{"compound": "RbInBr₃", "space_group": "No. 147", "method": "r2SCAN+rVV10", "hull distance [meV/atom]": 0.0, "atomisation energy per atom [eV atom⁻¹]": 2.98, "theoretical density [g/cm3]": 4.12}
{"compound": "ordered VW₀.₅Mo₀.₅", "space_group": "No. 123", "method": "DFT (r2SCAN)", "V 3d PDOS at E_F (states/eV/V atom)": 0.67, "W 5d PDOS at E_F (states/eV/W atom)": 0.50, "Mo 4d PDOS at E_F (states/eV/Mo atom)": 0.52}
{"compound": "La2Zn4AlGe3", "space_group": "P-4m2", "method": "DFT (r2SCAN)", "interband part of Im ε(ω) at a photon energy of 3 eV": 19, "interband part of Im ε(ω) at a photon energy of 5 eV": 7.7}
{"compound": "TiPd₆Cu₂", "space_group": "No. 12", "method": "DFT (r2SCAN)", "mean imaginary part of the interband dielectric function from 800 to 2500 nm": 54}